{"compound": "InAg", "space_group": "No. 51", "method": "vdW-DF2", "remark": "doubtful: it includes the strain energy of another functional's geometry", "mixing enthalpy (reference states: Ag and In, both in space group P63/mmc) [meV per atom]": 78.06}